Compound & Symmetry & Theory & Lowest optical phonon at the zone centre (negative if imaginary) [cm⁻¹] \\
\hline
NaAsSSe & R3m & PET-OMAD-S+D3(BJ) (machine-learned potential) & 78.22 \\